{"compound": "β-Ga2O3", "space_group": "C2/m", "system": "Ca on Ga's site next to interstitial Ga, charge +1, spin 1/2, on the Ga site with 6 O at a mean 2.00 Å, about C1 symmetry, nucleus: Ga with 4 O at 1.82 to 2.12 Å and 1 Ga at 2.47 Å, part of the defect and with the most spin", "method": "r²SCAN on HSE06 geometries", "remark": "this charge is never the stable one", "e²qQ/h for ⁶⁹Ga [MHz]": -17.7, "site spin magnetisation (Voronoi-cell integration) [electrons]": 0.265}